DFT results

| crystal | system | theory | Y-Cl distance (center to ligand) [Å] | Y-C distance [Å] | smallest C-Y-Cl angle [degrees] | largest C-Y-Cl angle [degrees] | Cl-Y-Cl angle [degrees] |
|---|---|---|---|---|---|---|---|
| gaseous YCl3(CO) | name: carbonyltrichloroyttrium | ωB97X-D3(BJ) | 2.444 | 2.623 | 91 | 92 | 120 |